Calculated properties

Compound & Space group & Functional & Incompressibility [GPa] \\
\hline
Ag$_2$AsSe$_3$ & P2$_1$/c, no. 14 & r2SCAN+rVV10 & 8 \\
Er$_3$Co$_2$Ge$_4$ & C2/m, no. 12 & DFT-r2SCAN & 103 \\